Crystal; Space group; Case; Method; Remark; Result
TS of the protolysis W(CH3O)2F4(g) + CH3OH(g) → W(CH3O)3F3(g) + HF(g); -; singlet pathway; ωB97X-D3(BJ); -; "imaginary frequency ν‡ (absolute value) 273 cm⁻¹; Hirshfeld fragment charge (first reactant) -0.04 e"
HfO2; P42/nmc, #137; lanthanum substituting for hafnium (LaHf); r2SCAN with HSE06 band edges; this method missed its lab check; "max. stable charge state q 1 e; lowest charge state that is stable -2 e"
the first transition state in the aqueous cleavage of the Si-N bond of Si(NH2)2-NH in the ring Si(NH2)2NH(SiH2NH)3 (a cluster model of silicon nitride) by F⁻; -; "3 further explicit waters, etchant at 1 mol/L, associative path; at this point: Si-F forms"; ωB97M-V/SMD//B3LYP-D4; -; "Si–N(leaving group) Wiberg bond index 0.76; net atomic charge of the silicon centre from intrinsic atomic orbitals 1.73 e; IAO atomic charge on the departing N atom -1.18 e; Wiberg index for the partially formed Si-F bond 0.18"
α-Ga2O3; R-3c; Fe on Ga's site, charge +2, 3 unpaired electrons, no free-carrier scattering, 1e20 defects/cm³; r2SCAN + T-matrix and Boltzmann transport; "this method missed its lab check on dopants that give free carriers; the defect's scattering is probably a little low; leaves out scattering by the defect's spin or reorientation"; "in-plane (⊥ c) lattice thermal conductivity at 300 K 14.5 W/m·K; κ_ph(300 K) along c 15.4 W/m·K"